## initially bare MgO(100), with O replaced by 2 F at 5.7 per nm², recoil ejection of MgF from the surface, MgF (bridging ligands included) given a 16.85 eV kick normal to and out of the surface, 1 Mg-O, 3 Mg-F and 2 F-Mg bonds to the surface, Mg lying 0.16 Å below the top atom, 1.41 nm² lateral cell, 0 K, one MD run
r2SCAN molecular dynamics results
magnetic moment within the MgF's atomic spheres (at 6.25 fs): 0.00 μB
magnetic moment within the MgF's atomic spheres (at 12.56 fs): 0.00 μB
magnetic moment within the MgF's atomic spheres (at 18.97 fs): 0.00 μB
magnetic moment within the MgF's atomic spheres (at 25.47 fs): 0.00 μB
magnetic moment within the MgF's atomic spheres (at 33.14 fs): 0.00 μB
magnetic moment within the MgF's atomic spheres (at 41.96 fs): 0.00 μB